We ran HSE06 + Boltzmann transport with a constant mean free path on La3Ru8B6 (Fmmm, No. 69) (structure optimized with r2SCAN, axes chosen so that c > b > a) (remark: the same calculation in r2SCAN missed its lab check; a component's sign depends on the scattering that is assumed) and found that its ordinary low-field Hall coefficient RH for B ∥ a at 295 K (negative for electrons) is -2.00 ×10⁻¹⁰ m³/C, its weak-field ordinary Hall coefficient at 295 K with the magnetic field along the b axis is 0.377 ×10⁻¹⁰ m³/C, its 295 K low-field ordinary Hall coefficient (B along c, electrons negative, holes positive) is 0.102 ×10⁻¹⁰ m³/C and its orientationally averaged weak-field ordinary Hall coefficient at 295 K is -0.507 ×10⁻¹⁰ m³/C.
We ran r²SCAN + SOC + Boltzmann transport with a constant relaxation time on Ca2Zn3Sn6 (Cmcm, No. 63) (DFT-r2SCAN optimised structure, c0 < a0 < b0) (remark: the same calculation in r2SCAN missed its lab check on Hall coefficients for a constant mean free path; the mean Hall coefficient's sign depends on the scattering that is assumed) and found that its ordinary low-field Hall coefficient RH for B ∥ a at 295 K (negative for electrons) is 11.2 ×10⁻¹⁰ m³/C, its weak-field ordinary Hall coefficient at 295 K with the magnetic field along the b axis is -6.73 ×10⁻¹⁰ m³/C, its 295 K low-field ordinary Hall coefficient (B along c, electrons negative, holes positive) is 3.19 ×10⁻¹⁰ m³/C and its orientationally averaged weak-field ordinary Hall coefficient at 295 K is 2.55 ×10⁻¹⁰ m³/C.
When YIrGe2 (Immm, No. 71) (structure optimized with r2SCAN, axes chosen so that c > b > a) is calculated with r²SCAN + SOC + Boltzmann transport with a constant relaxation time (remark: the same calculation in r2SCAN missed its lab check on Hall coefficients for a constant mean free path; so anisotropic that a polycrystal's value can lie far from the mean), the ordinary low-field Hall coefficient RH for B ∥ a at 295 K (negative for electrons) is -22.1 ×10⁻¹⁰ m³/C, the weak-field ordinary Hall coefficient at 295 K with the magnetic field along the b axis is 5.71 ×10⁻¹⁰ m³/C, the 295 K low-field ordinary Hall coefficient (B along c, electrons negative, holes positive) is 4.42 ×10⁻¹⁰ m³/C and the orientationally averaged weak-field ordinary Hall coefficient at 295 K is -4.00 ×10⁻¹⁰ m³/C.
We ran r²SCAN + Boltzmann transport with a constant mean free path on ReGe2 (C2/m, No. 12) (r2SCAN-relaxed structure, b < c < a) (remark: this method missed its lab check; a component's sign depends on the scattering that is assumed; the bands' parts of the mean Hall coefficient nearly cancel, so unequal scattering could change even its sign; so anisotropic that a polycrystal's value can lie far from the mean) and found that its orientationally averaged weak-field ordinary Hall coefficient at 295 K is 3.11 ×10⁻¹⁰ m³/C.
We ran r²SCAN + Boltzmann transport with a constant mean free path on BaCuBi (P6_3/mmc, No. 194) (geometry optimized at the r²SCAN level) (remark: this method missed its lab check; without dispersion, so weakly bound layers or chains may lie too far apart; its Fermi surface is small, so slight doping could change this greatly; it has a gap, or nearly one, in some functional, so may be no metal; the bands' parts of the mean Hall coefficient nearly cancel, so unequal scattering could change even its sign; so anisotropic that a polycrystal's value can lie far from the mean) and found that its ordinary low-field Hall coefficient RH for B ∥ a at 295 K (negative for electrons) is 6.34 ×10⁻¹⁰ m³/C, its 295 K low-field ordinary Hall coefficient (B along c, electrons negative, holes positive) is 1370 ×10⁻¹⁰ m³/C and its orientationally averaged weak-field ordinary Hall coefficient at 295 K is 461 ×10⁻¹⁰ m³/C.
When FeB-type zirconium monosilicide (r2SCAN-relaxed structure, b < c < a) is calculated with LAK + Boltzmann transport with a constant mean free path (remark: the same calculation in r2SCAN missed its lab check; a component's sign depends on the scattering that is assumed), the ordinary low-field Hall coefficient RH for B ∥ a at 295 K (negative for electrons) is -6.42 ×10⁻¹⁰ m³/C, the weak-field ordinary Hall coefficient at 295 K with the magnetic field along the b axis is -22.3 ×10⁻¹⁰ m³/C, the 295 K low-field ordinary Hall coefficient (B along c, electrons negative, holes positive) is 0.335 ×10⁻¹⁰ m³/C and the orientationally averaged weak-field ordinary Hall coefficient at 295 K is -9.48 ×10⁻¹⁰ m³/C.
When PtGe2 (Pnnm) (r2SCAN structure, axes c < a < b) is calculated with PBEsol + Boltzmann transport with a constant relaxation time (remark: the same calculation in r2SCAN missed its lab check on Hall coefficients for a constant mean free path), the ordinary low-field Hall coefficient RH for B ∥ a at 295 K (negative for electrons) is 6.91 ×10⁻¹⁰ m³/C, the weak-field ordinary Hall coefficient at 295 K with the magnetic field along the b axis is 5.36 ×10⁻¹⁰ m³/C, the 295 K low-field ordinary Hall coefficient (B along c, electrons negative, holes positive) is 4.81 ×10⁻¹⁰ m³/C and the orientationally averaged weak-field ordinary Hall coefficient at 295 K is 5.70 ×10⁻¹⁰ m³/C.
When Re3B (Cmcm, No. 63) (geometry optimized at the r²SCAN level, axis convention a < c < b) is calculated with HSE06 + Boltzmann transport with a constant relaxation time (remark: the same calculation in r2SCAN missed its lab check on Hall coefficients for a constant mean free path; so anisotropic that a polycrystal's value can lie far from the mean), the ordinary low-field Hall coefficient RH for B ∥ a at 295 K (negative for electrons) is -1.86 ×10⁻¹⁰ m³/C, the weak-field ordinary Hall coefficient at 295 K with the magnetic field along the b axis is -0.615 ×10⁻¹⁰ m³/C, the 295 K low-field ordinary Hall coefficient (B along c, electrons negative, holes positive) is -0.814 ×10⁻¹⁰ m³/C and the orientationally averaged weak-field ordinary Hall coefficient at 295 K is -1.10 ×10⁻¹⁰ m³/C.
When Sr3Ag2 (R-3, No. 148) (geometry optimized at the r²SCAN level) is calculated with PBEsol + Boltzmann transport with a constant relaxation time (remark: the same calculation in r2SCAN missed its lab check on Hall coefficients for a constant mean free path), the ordinary low-field Hall coefficient RH for B ∥ a at 295 K (negative for electrons) is -2.72 ×10⁻¹⁰ m³/C, the 295 K low-field ordinary Hall coefficient (B along c, electrons negative, holes positive) is -0.719 ×10⁻¹⁰ m³/C and the orientationally averaged weak-field ordinary Hall coefficient at 295 K is -2.05 ×10⁻¹⁰ m³/C.
When BaIrIn2 (Cmcm, No. 63) (geometry optimized at the r²SCAN level, axis convention a < c < b) is calculated with LAK + Boltzmann transport with a constant relaxation time (remark: the same calculation in r2SCAN missed its lab check on Hall coefficients for a constant mean free path; a component's sign depends on the scattering that is assumed; so anisotropic that a polycrystal's value can lie far from the mean), the ordinary low-field Hall coefficient RH for B ∥ a at 295 K (negative for electrons) is 1.44 ×10⁻¹⁰ m³/C, the weak-field ordinary Hall coefficient at 295 K with the magnetic field along the b axis is 4.69 ×10⁻¹⁰ m³/C, the 295 K low-field ordinary Hall coefficient (B along c, electrons negative, holes positive) is 4.00 ×10⁻¹⁰ m³/C and the orientationally averaged weak-field ordinary Hall coefficient at 295 K is 3.37 ×10⁻¹⁰ m³/C.
We ran HSE06 + Boltzmann transport with a constant mean free path on BaCu6As2 (P4/mmm) (r2SCAN structure) (remark: the same calculation in r2SCAN missed its lab check) and found that its ordinary low-field Hall coefficient RH for B ∥ a at 295 K (negative for electrons) is 6.14 ×10⁻¹⁰ m³/C, its 295 K low-field ordinary Hall coefficient (B along c, electrons negative, holes positive) is -3.51 ×10⁻¹⁰ m³/C and its orientationally averaged weak-field ordinary Hall coefficient at 295 K is 2.92 ×10⁻¹⁰ m³/C.
When LuAg2 (I4/mmm, No. 139) (geometry optimized at the r²SCAN level) is calculated with PBEsol + Boltzmann transport with a constant relaxation time (remark: the same calculation in r2SCAN missed its lab check on Hall coefficients for a constant mean free path), the ordinary low-field Hall coefficient RH for B ∥ a at 295 K (negative for electrons) is -3.61 ×10⁻¹⁰ m³/C, the 295 K low-field ordinary Hall coefficient (B along c, electrons negative, holes positive) is 0.571 ×10⁻¹⁰ m³/C and the orientationally averaged weak-field ordinary Hall coefficient at 295 K is -2.22 ×10⁻¹⁰ m³/C.
We ran HSE06 + Boltzmann transport with a constant mean free path on Ru4Al3B2 (P4/mmm) (r2SCAN structure) (remark: the same calculation in r2SCAN missed its lab check; the mean Hall coefficient's sign depends on the scattering that is assumed; so anisotropic that a polycrystal's value can lie far from the mean) and found that its ordinary low-field Hall coefficient RH for B ∥ a at 295 K (negative for electrons) is 5.01 ×10⁻¹⁰ m³/C, its 295 K low-field ordinary Hall coefficient (B along c, electrons negative, holes positive) is 1.51 ×10⁻¹⁰ m³/C and its orientationally averaged weak-field ordinary Hall coefficient at 295 K is 3.84 ×10⁻¹⁰ m³/C.
When La3PbC (Pm-3m, No. 221) (geometry optimized at the r²SCAN level) is calculated with LAK + Boltzmann transport with a constant relaxation time (remark: the same calculation in r2SCAN missed its lab check on Hall coefficients for a constant mean free path), the weak-field ordinary Hall coefficient at 295 K is -7.74 ×10⁻¹⁰ m³/C.
When YAgSn (P63mc) (r2SCAN structure) is calculated with LAK + Boltzmann transport with a constant relaxation time (remark: the same calculation in r2SCAN missed its lab check on Hall coefficients for a constant mean free path; the mean Hall coefficient's sign depends on the scattering that is assumed; so anisotropic that a polycrystal's value can lie far from the mean), the ordinary low-field Hall coefficient RH for B ∥ a at 295 K (negative for electrons) is 43.2 ×10⁻¹⁰ m³/C, the 295 K low-field ordinary Hall coefficient (B along c, electrons negative, holes positive) is 68.1 ×10⁻¹⁰ m³/C and the orientationally averaged weak-field ordinary Hall coefficient at 295 K is 51.5 ×10⁻¹⁰ m³/C.
When dicopper antimonide (P4/nmm, No. 129) (geometry optimized at the r²SCAN level) is calculated with PBEsol + Boltzmann transport with a constant mean free path (remark: the same calculation in r2SCAN missed its lab check), the ordinary low-field Hall coefficient RH for B ∥ a at 295 K (negative for electrons) is 0.636 ×10⁻¹⁰ m³/C, the 295 K low-field ordinary Hall coefficient (B along c, electrons negative, holes positive) is 1.39 ×10⁻¹⁰ m³/C and the orientationally averaged weak-field ordinary Hall coefficient at 295 K is 0.888 ×10⁻¹⁰ m³/C.
We ran HSE06 + Boltzmann transport with a constant mean free path on Lu3Pd2Ga9 (Immm, No. 71) (structure optimized with r2SCAN, axes chosen so that c > b > a) (remark: the same calculation in r2SCAN missed its lab check; a component's sign depends on the scattering that is assumed) and found that its ordinary low-field Hall coefficient RH for B ∥ a at 295 K (negative for electrons) is 6.76 ×10⁻¹⁰ m³/C, its weak-field ordinary Hall coefficient at 295 K with the magnetic field along the b axis is -2.30 ×10⁻¹⁰ m³/C, its 295 K low-field ordinary Hall coefficient (B along c, electrons negative, holes positive) is -5.14 ×10⁻¹⁰ m³/C and its orientationally averaged weak-field ordinary Hall coefficient at 295 K is -0.225 ×10⁻¹⁰ m³/C.
When Zr5Sn3Se (P6_3/mcm, No. 193) (geometry optimized at the r²SCAN level) is calculated with LAK + Boltzmann transport with a constant relaxation time (remark: the same calculation in r2SCAN missed its lab check on Hall coefficients for a constant mean free path; the mean Hall coefficient's sign depends on the scattering that is assumed; so anisotropic that a polycrystal's value can lie far from the mean), the ordinary low-field Hall coefficient RH for B ∥ a at 295 K (negative for electrons) is 12.1 ×10⁻¹⁰ m³/C, the 295 K low-field ordinary Hall coefficient (B along c, electrons negative, holes positive) is -4.70 ×10⁻¹⁰ m³/C and the orientationally averaged weak-field ordinary Hall coefficient at 295 K is 6.52 ×10⁻¹⁰ m³/C.
We ran r²SCAN + SOC + Boltzmann transport with a constant mean free path on ZrNiH (Cmcm) (r2SCAN structure, axes a < c < b) (remark: the same calculation in r2SCAN missed its lab check; so anisotropic that a polycrystal's value can lie far from the mean) and found that its ordinary low-field Hall coefficient RH for B ∥ a at 295 K (negative for electrons) is -0.665 ×10⁻¹⁰ m³/C, its weak-field ordinary Hall coefficient at 295 K with the magnetic field along the b axis is 0.188 ×10⁻¹⁰ m³/C, its 295 K low-field ordinary Hall coefficient (B along c, electrons negative, holes positive) is 1.97 ×10⁻¹⁰ m³/C and its orientationally averaged weak-field ordinary Hall coefficient at 295 K is 0.497 ×10⁻¹⁰ m³/C.
When rhodium metal (geometry optimized at the r²SCAN level) is calculated with r²SCAN + SOC + Boltzmann transport with a constant relaxation time (remark: the same calculation in r2SCAN missed its lab check on Hall coefficients for a constant mean free path), the weak-field ordinary Hall coefficient at 295 K is 0.447 ×10⁻¹⁰ m³/C.
We ran PBEsol + Boltzmann transport with a constant relaxation time on Ni2Zn3Ge (Fd-3m, No. 227) (geometry optimized at the r²SCAN level) (remark: the same calculation in r2SCAN missed its lab check on Hall coefficients for a constant mean free path) and found that its weak-field ordinary Hall coefficient at 295 K is 2.29 ×10⁻¹⁰ m³/C.
We ran r²SCAN + Boltzmann transport with a constant mean free path on LaRuSi3 (I4mm, No. 107) (geometry optimized at the r²SCAN level) (remark: this method missed its lab check; the bands' parts of the mean Hall coefficient nearly cancel, so unequal scattering could change even its sign) and found that its ordinary low-field Hall coefficient RH for B ∥ a at 295 K (negative for electrons) is 1.12 ×10⁻¹⁰ m³/C, its 295 K low-field ordinary Hall coefficient (B along c, electrons negative, holes positive) is 1.68 ×10⁻¹⁰ m³/C and its orientationally averaged weak-field ordinary Hall coefficient at 295 K is 1.30 ×10⁻¹⁰ m³/C.
We ran HSE06 + Boltzmann transport with a constant relaxation time on YCoAl2 (Cmcm) (r2SCAN structure, axes a < c < b) (remark: the same calculation in r2SCAN missed its lab check on Hall coefficients for a constant mean free path) and found that its ordinary low-field Hall coefficient RH for B ∥ a at 295 K (negative for electrons) is -2.36 ×10⁻¹⁰ m³/C, its weak-field ordinary Hall coefficient at 295 K with the magnetic field along the b axis is 3.28 ×10⁻¹⁰ m³/C, its 295 K low-field ordinary Hall coefficient (B along c, electrons negative, holes positive) is -0.595 ×10⁻¹⁰ m³/C and its orientationally averaged weak-field ordinary Hall coefficient at 295 K is 0.110 ×10⁻¹⁰ m³/C.
When lutetium tritelluride (Cmcm, No. 63) (geometry optimized at the r²SCAN level, axis convention a < c < b) is calculated with r²SCAN + SOC + Boltzmann transport with a constant relaxation time (remark: the same calculation in r2SCAN missed its lab check on Hall coefficients for a constant mean free path; without dispersion, so weakly bound layers or chains may lie too far apart; so anisotropic that a polycrystal's value can lie far from the mean; numerically unsure, as it hardly conducts in one direction), the ordinary low-field Hall coefficient RH for B ∥ a at 295 K (negative for electrons) is -7.54 ×10⁻¹⁰ m³/C, the weak-field ordinary Hall coefficient at 295 K with the magnetic field along the b axis is 0.574 ×10⁻¹⁰ m³/C, the 295 K low-field ordinary Hall coefficient (B along c, electrons negative, holes positive) is -14.6 ×10⁻¹⁰ m³/C and the orientationally averaged weak-field ordinary Hall coefficient at 295 K is -7.18 ×10⁻¹⁰ m³/C.
When 1T-hafnium ditelluride (P-3m1, No. 164) (geometry optimized at the r²SCAN level) is calculated with r²SCAN + Boltzmann transport with a constant mean free path (remark: this method missed its lab check; without dispersion, so weakly bound layers or chains may lie too far apart; its Fermi surface is small, so slight doping could change this greatly; it has a gap, or nearly one, in some functional, so may be no metal; the lattice has imaginary phonons at 295 K in one or more functionals; the mean Hall coefficient's sign depends on the scattering that is assumed; so anisotropic that a polycrystal's value can lie far from the mean), the ordinary low-field Hall coefficient RH for B ∥ a at 295 K (negative for electrons) is -421 ×10⁻¹⁰ m³/C, the 295 K low-field ordinary Hall coefficient (B along c, electrons negative, holes positive) is 280 ×10⁻¹⁰ m³/C and the orientationally averaged weak-field ordinary Hall coefficient at 295 K is -187 ×10⁻¹⁰ m³/C.
When CrB-type YGe (Cmcm, No. 63) (DFT-r2SCAN optimised structure, c0 < a0 < b0) is calculated with r²SCAN + SOC + Boltzmann transport with a constant relaxation time (remark: the same calculation in r2SCAN missed its lab check on Hall coefficients for a constant mean free path; a component's sign depends on the scattering that is assumed; so anisotropic that a polycrystal's value can lie far from the mean), the ordinary low-field Hall coefficient RH for B ∥ a at 295 K (negative for electrons) is -0.112 ×10⁻¹⁰ m³/C, the weak-field ordinary Hall coefficient at 295 K with the magnetic field along the b axis is 6.61 ×10⁻¹⁰ m³/C, the 295 K low-field ordinary Hall coefficient (B along c, electrons negative, holes positive) is 8.53 ×10⁻¹⁰ m³/C and the orientationally averaged weak-field ordinary Hall coefficient at 295 K is 5.01 ×10⁻¹⁰ m³/C.
When Cu2ScAl (Fm-3m) (r2SCAN structure) is calculated with r²SCAN + Boltzmann transport with a constant mean free path (remark: this method missed its lab check), the weak-field ordinary Hall coefficient at 295 K is 2.72 ×10⁻¹⁰ m³/C.
When BaPt2Ga2 (P2_1/c, No. 14) (r2SCAN-relaxed structure, b < c < a) is calculated with HSE06 + Boltzmann transport with a constant relaxation time (remark: the same calculation in r2SCAN missed its lab check on Hall coefficients for a constant mean free path; a component's sign depends on the scattering that is assumed; so anisotropic that a polycrystal's value can lie far from the mean), the orientationally averaged weak-field ordinary Hall coefficient at 295 K is 12.3 ×10⁻¹⁰ m³/C.
We ran r²SCAN + Boltzmann transport with a constant mean free path on Li2MgPb (Fm-3m, No. 225) (geometry optimized at the r²SCAN level) (remark: this method missed its lab check; the mean Hall coefficient's sign depends on the scattering that is assumed; the bands' parts of the mean Hall coefficient nearly cancel, so unequal scattering could change even its sign) and found that its weak-field ordinary Hall coefficient at 295 K is 0.714 ×10⁻¹⁰ m³/C.
We ran PBEsol + Boltzmann transport with a constant mean free path on CsCl-type YTl (Pm-3m, No. 221) (geometry optimized at the r²SCAN level) (remark: the same calculation in r2SCAN missed its lab check) and found that its weak-field ordinary Hall coefficient at 295 K is -2.92 ×10⁻¹⁰ m³/C.
We ran PBEsol + Boltzmann transport with a constant relaxation time on ThCr2Si2-type BaRu2As2 (geometry optimized at the r²SCAN level) (remark: the same calculation in r2SCAN missed its lab check on Hall coefficients for a constant mean free path) and found that its ordinary low-field Hall coefficient RH for B ∥ a at 295 K (negative for electrons) is 5.71 ×10⁻¹⁰ m³/C, its 295 K low-field ordinary Hall coefficient (B along c, electrons negative, holes positive) is -9.21 ×10⁻¹⁰ m³/C and its orientationally averaged weak-field ordinary Hall coefficient at 295 K is 0.735 ×10⁻¹⁰ m³/C.
When ScRh6P4 (P-6, No. 174) (geometry optimized at the r²SCAN level) is calculated with r²SCAN + Boltzmann transport with a constant relaxation time (remark: this method missed its lab check on Hall coefficients for a constant mean free path; so anisotropic that a polycrystal's value can lie far from the mean), the ordinary low-field Hall coefficient RH for B ∥ a at 295 K (negative for electrons) is -9.32 ×10⁻¹⁰ m³/C, the 295 K low-field ordinary Hall coefficient (B along c, electrons negative, holes positive) is -4.45 ×10⁻¹⁰ m³/C and the orientationally averaged weak-field ordinary Hall coefficient at 295 K is -7.69 ×10⁻¹⁰ m³/C.